First-principles data

We ran PBE on A15 GaMo$_{3}$ (under biaxial strain of +2% in the (001) plane) and found that its crystallographic density D$_{x}$ is 9.421 g/cc, its average nearest-neighbor distance ⟨d$_{NN}$⟩ is 2.565 angstrom, its shortest Ga–neighbor distance in the first coordination shell is 2.766 angstrom, its longest Ga bond length in the first coordination shell is 2.829 angstrom and its ε$_{⊥}$ (normal to the (001) plane) is -1.142 %.